Compound & Space group & System & Method & Workfunction [eV] & lab value \\
\hline
hexagonal LCO (LiCoO2) & P63mc, hexagonal & (11-20) surface plane, t_film = 5.7 Å & WC & 4.64 & LiCoO2 (R-3m): work function 4.36 eV (p-type) \\